First-principles data

When an O atom (bonded to 3 In; 1.68 Å from the defect) at interstitial H (charge -1; as a hydroxyl; nearest metals Ga at 2.3 Å, In at 2.5 Å, In at 2.8 Å, In at 3.1 Å and In at 3.4 Å) in a-In-Ga-O (cation ratio In:Ga = 1:1) is calculated with HSE06 on r²SCAN geometries (remark: such values missed their lab check; a learned potential made the glass; metals trap two of the electrons, and in HSE06 such forms are almost never as stable as charge +1; includes a lasting rearrangement of the glass), the quadrupole coupling C_Q of ¹⁷O is 3.41 MHz.
We ran RPBE on diffusion of the Al vacancy along the coincidence interface of CoAl(110) with Si-terminated 3C-SiC(111) (8:11 coincidence cell, rotation angle 12.4°, SiC strained by 3.1% and -3.3%) (remark: the same calculation in r2SCAN missed its lab check; an idealized interface; the host has moments that may be an artifact; not relaxed in its magnetic state; a lower path may exist; the interface was relaxed in a higher electronic state) and found that its migration barrier (along [001]) is 2.06 eV, its migration barrier (along [1-10]) is 2.34 eV, its migration barrier in the easiest direction minus the bulk's is -0.15 eV and its migration barrier in the easiest direction minus the bulk's, plus the segregation energy is -0.97 eV.
We ran PBE0-D3(BJ)//ωB97X-D3(BJ) on the gas-phase dissociation Si(OH)(OtBu)2 → Si(OH)(OtBu) + OtBu (remark: not checked against measurements) and found that its bond dissociation energy at 0 K is 2.94 eV.
When a surface O atom (bonded to Hf, and to Ti of the adsorbate; accepting an H bond from O; 0.1 Å above the adsorbate-free surface's top heavy atom) beside the adsorbed product of the step O-H* + TiCl4 → O-TiCl3* + HCl on hydroxylated m-HfO₂(1̄11) with terminal and bridging OH coverages of 2.3 and 2.3 nm⁻² (coverage = 0.76/nm2) is calculated with r²SCAN ΔSCF on r²SCAN+rVV10 geometries (remark: its lab check passed, but had no case like this; the product may have lower forms), the core-level O 1s binding energy (from the vacuum level of the adsorbate-free surface, calibrated to one measured line) is 535.45 eV, the core-level O 1s binding-energy shift (relative to the substrate's own line) is 0.25 eV, the initial-state part of the O 1s shift (relative to the substrate's own line) is 0.39 eV and the final-state (screening) part of the O 1s shift (relative to the substrate's own line) is -0.14 eV.